DFT results

With r2SCAN+rVV10, we obtain for monoclinic SrAgBiSe3 (P21/m, #11) a calculated E_g of 1.19 eV.
With r²SCAN, we obtain for tetragonal Cs2PbCdO4 (I-4, #82) a calculated E_g of 1.46 eV.